Calculated properties

amorphous Nb2O5, reaction Nb-O + HF → Nb-F + H-O of one molecule with one Nb-O bond, at one 1.9 Å bond picked as typical, with the attacked Nb bonded to 6 O, and the leaving O to 3 Nb at angles of 106° and 131° to the bond, in the product
functional: r2SCAN+rVV10
remark: a learned potential made the glass; the attacked bond doesn't fully break
leaving-group distance d(Nb–O_lg) at the attacked Nb: 2.16 Å
r(Nb_attacked–F_molecule): 1.98 Å
F–H distance (F from the molecule, H the transferred atom): 1.76 Å
d(O_leaving–H_transferred): 0.99 Å